Calculated properties

| crystal | space group | case | functional | result |
|---|---|---|---|---|
| RuTiBa2O6 | P4/mmm, No. 123 | F_O (next to 2 Ru), 1/18 substitution | r2SCAN | lattice parameter a 4.004 angstrom; lattice constant c 8.027 angstrom; mean distance between the dopant and its 2 nearest neighbours 2.149 angstrom; volume change per atom 1.105 % |
| Re3As7 | Im-3m, No. 229 | Sb_As (next to 1 As and 3 Re), 1/28 substitution | r2SCAN | lattice parameter a 8.826 angstrom; mean distance between the dopant and its 4 nearest neighbours 2.674 angstrom; volume change per atom 0.973 % |
| ordered Hf1.5Zr1.5C2N | P-3m1, No. 164 | V_Zr (q = 0) (next to 3 C and 3 N), 36-atom cell, chemical potentials of the pure elements | PBEsol | formation enthalpy 6.95 eV |
| AgNi2Si | P4/mmm, No. 123 | - | r2SCAN | mean density of states in a window of roughly ±0.2 eV centred on E_F 0.361 states/eV per atom; mean Fermi velocity ⟨v_F⟩ 5.810 10⁵ m/s |
| Mn4CrW | F-43m, No. 216 | Cu_Cr, 1/4 substitution | PBEsol | mean density of states in a window of roughly ±0.4 eV centred on E_F 1.269 states/eV per atom; spin polarisation near the Fermi level -2.04 %; net spin magnetization integrated over the cell 1.018 μB; largest local magnetic moment (spin contribution) 0.540 μB |
| scheelite-type VScO4 | I4_1/a, No. 88 | Te_V, 1/4 substitution | r2SCAN | net spin magnetization integrated over the cell 1 μB; largest local magnetic moment (spin contribution) 0.404 μB |
| HgNaSe(010) surface | C2/m, No. 12 | 8.0 Å thick | HSE06 | avg. NN distance r_NN 2.600 angstrom; slab thickness between the outermost nuclei 5.471 angstrom; minimum nearest-neighbour distance 2.464 angstrom |
| Ra2GeO4 | I4/mmm | - | HSE06 | mean atomic volume 15.8 Å^3/atom |